Computed values

LAK on r2SCAN geometries run on amorphous In-Ga-Zn oxide (In:Ga:Zn = 4:2:3), O atom (bonded to 2 In, 1 Ga and 1 Zn; 3.38 Å from the defect) at an O vacancy holding one H (charge +1; as H on metal; the missing O was bonded to 3 In; nearest metals In at 2.1 Å, In at 2.2 Å, In at 2.4 Å, In at 3.1 Å and In at 3.2 Å) (remark: such values missed their lab check; a learned potential made the glass; the sign means little, as η is near 1) finished: quadrupole coupling C_Q of ¹⁷O = -2.02 MHz